Calculated properties

Calculations on one Ar atom in Na2Si2O5 in non-crystalline form (at one cell's bottleneck, in a ring of 3 Na, 3 Si and 6 O atoms, centred 1.04 Å from the nearest atom of the undisturbed glass, closest contact Ar to Na 2.58 Å, at the transition state) with r2SCAN+rVV10 (remark: a learned potential made the glass; bonds of the glass change) yield a Bader charge on Ar of -0.03 e, a Δr_max of the host atoms of 1.80 Å and an energy cost of deforming the glass of 1.15 eV.

With r2SCAN+rVV10, we obtain for one Ar atom in Sc2O3 in non-crystalline form (at one cell's bottleneck, in a ring of 4 Sc and 4 O atoms, centred 1.71 Å from the nearest atom of the undisturbed glass, closest contact Ar to O 2.35 Å, at the transition state) (remark: a learned potential made the glass; bonds of the glass change; a lower path may be missing) a Bader charge on Ar of -0.06 e, a Δr_max of the host atoms of 0.88 Å and an energy cost of deforming the glass of 2.28 eV.